DFT results

a Si dangling bond (backed by two Si and one O) near the interface of HfSiO4 on Si(001), 0.6 Å into the Si from interface 2, the lower (001) face of Si against HfSiO4, total charge 0, reaction: Si-H + H2O → Si-OH + H2 by HSE06 (remark: one path at one site in one model; not checked against measurements) → energy of the initial state relative to the neutral passivated site alone and H2O in the gas -0.53 eV, energy of the transition state relative to the neutral passivated site alone and H2O in the gas 1.13 eV, energy of the final state relative to the neutral passivated site alone and H2O in the gas -0.32 eV
silicon dangling bond back-bonded to three silicon atoms near the interface of Al2O3 with Si(001), 0.5 Å into the Si from interface 2, the lower (001) face of Si against Al2O3, total charge 0, reaction: Si-H + H2O → Si-OH + H2 by HSE06 (remark: one path at one site in one model; the reactants have a lower arrangement; not checked against measurements) → energy of the initial state relative to the neutral passivated site alone and H2O in the gas -0.16 eV